Calculated properties

Sr2AuIn3 intermetallic (Fmmm) by DFT-r2SCAN => field gradient Vzz (Au) 34.0 ×10²¹ V/m², field gradient's asymmetry (Au) 0.04, quadrupole coupling size (Au) 450 MHz, highest NQR line (Au) 225 MHz
BaAg3Au intermetallic (I4mm) by DFT-r2SCAN => field gradient Vzz (Au) -22.8 ×10²¹ V/m², field gradient's asymmetry (Au) 0.00
Hf2AuZn2 intermetallic (P4/mbm) by DFT-r2SCAN => field gradient Vzz (Au) 15.9 ×10²¹ V/m², field gradient's asymmetry (Au) 0.00
RuAu2Zn5 intermetallic (I4/mmm) by DFT-r2SCAN => field gradient Vzz (Au) 7.16 ×10²¹ V/m², field gradient's asymmetry (Au) 0.00
CsAuBr2Cl6 (P1) by r²SCAN+rVV10 => field gradient Vzz (Au) -2.23 ×10²¹ V/m², field gradient's asymmetry (Au) 0.66
LaV2Ir2 intermetallic (I4/mmm) by DFT-r2SCAN => field gradient Vzz (Ir) -22.7 ×10²¹ V/m², field gradient's asymmetry (Ir) 0.00, quadrupole coupling size (Ir) 448 MHz, highest NQR line (Ir) 224 MHz
Sr3AuGa intermetallic (C2/m) by DFT-r2SCAN => field gradient Vzz (Au) -8.84 ×10²¹ V/m², field gradient's asymmetry (Au) 0.81, quadrupole coupling size (Au) 117 MHz, highest NQR line (Au) 64.5 MHz
strontium iridium copper carbide (Sr2IrCuC) (P4/mmm) by DFT-r2SCAN => field gradient Vzz (Ir) -92.0 ×10²¹ V/m², field gradient's asymmetry (Ir) 0.00
HfRhIrGa (I-4m2) by DFT-r2SCAN => field gradient Vzz (Hf) -4.08 ×10²¹ V/m², quadrupole coupling size (Hf) 332 MHz, highest NQR line (Hf) 71.2 MHz
AgHgCl4 (P21/c) by r²SCAN+rVV10 => field gradient Vzz (Ag) -7.96 ×10²¹ V/m², field gradient's asymmetry (Ag) 0.42, field gradient Vzz (Hg) -47.6 ×10²¹ V/m², field gradient's asymmetry (Hg) 0.37, quadrupole coupling size (Hg) 446 MHz, highest NQR line (Hg) 228 MHz
HfZrIr2 intermetallic (Cmcm) by DFT-r2SCAN => field gradient Vzz (Hf) -5.25 ×10²¹ V/m², field gradient's asymmetry (Hf) 0.30, quadrupole coupling size (Hf) 428 MHz, highest NQR line (Hf) 90.9 MHz
FeNi2PdPt (P21/m) by DFT-r2SCAN => field gradient Vzz (Pt) 4.90 ×10²¹ V/m², field gradient's asymmetry (Pt) 0.42
Y2AuGa3 intermetallic (Fmmm) by DFT-r2SCAN => field gradient Vzz (Au) 35.4 ×10²¹ V/m², field gradient's asymmetry (Au) 0.04, quadrupole coupling size (Au) 469 MHz, highest NQR line (Au) 234 MHz
gold aluminum telluride (AuAlTe2) (P-1) by r²SCAN+rVV10 => field gradient Vzz (Au) -2.06 ×10²¹ V/m², field gradient's asymmetry (Au) 0.39, quadrupole coupling size (Au) 27.2 MHz, highest NQR line (Au) 13.9 MHz
potassium lithium mercury iodide (KLiHg2I6) (R-3) by r²SCAN+rVV10 => field gradient Vzz (Hg) 52.0 ×10²¹ V/m²
Y2Ir intermetallic (Pnma) by DFT-r2SCAN => field gradient Vzz (Ir) 9.14 ×10²¹ V/m², field gradient's asymmetry (Ir) 0.14, quadrupole coupling size (Ir) 180 MHz, highest NQR line (Ir) 90.4 MHz